Computed values

Cr3Si (Fm-3m) was studied in DFT-PBEsol, where its DOS within ~0.4 eV of E_F equals 0.958 states/eV per atom and its spin polarization P close to the Fermi level equals -8.31 %.